Computed values

crystal & system & functional & remark & k_t² [%] \\
\hline
Mg-Ta co-doped wurtzite GaN with 8.33% Mg and 4.17% Ta on the cation sites & zero external stress, random alloy modelled by one Ga₄₂Mg₄Ta₂N₄₈ SQS & HSE06 & not checked against measurements & 2.4 \\
wurtzite GaN with Ca on 16.7% of the cation sites and Ti on 16.7% of the cation sites & stress-free, one quasi-random Ga32Ca8Ti8N48 cell & PBEsol & not checked against measurements & 4.3 \\